free-standing Hf0.5Zr0.5O2 slab (parent phase: monoclinic P21/c, orientation: (-111), cation layers: 2), Hf and Zr in alternate planes, with 4 H2O taken up on each face per 44 Å² cell
functional: r2SCAN+rVV10
remark: not checked against measurements
surface stress σ_s parallel to the 6.73 Å side of the cell (+ tensile, − compressive): 1.36 N/m
in-plane surface stress normal to the 6.73 Å lattice vector (positive = tensile): 1.43 N/m
absolute shear surface stress along the 6.73 Å lattice vector: 0.15 N/m